Calculations on the gas-phase dissociative electron attachment e⁻ + GeMe2(OH)2 → GeMe2(OH) + OH⁻ with ωB97M-V//ωB97X-D3(BJ) (remark: not checked against measurements) yield a reaction threshold energy from thermochemistry at 0 K of 2.88 eV.

With ωB97M-V//ωB97X-D3(BJ), we obtain for electron-impact ion-pair formation from gas-phase SeF5 giving SeF4⁺ and F⁻ (remark: not checked against measurements) a reaction threshold energy from thermochemistry at 0 K of 10.27 eV.

Calculations on HfHCl⁺ formation from gas-phase HfHCl2 (e⁻ + HfHCl2 → HfHCl⁺ + Cl + 2e⁻) with CCSD(T)//ωB97X-D3(BJ) (remark: not checked against measurements) yield a reaction threshold energy from thermochemistry at 0 K of 12.58 eV.

With r²SCAN-D4//ωB97X-D3(BJ), we obtain for the gas-phase dissociative ionization e⁻ + SrCl → Sr⁺ + Cl + 2 e⁻ (remark: not checked against measurements) a reaction threshold energy from thermochemistry at 0 K of 10.04 eV.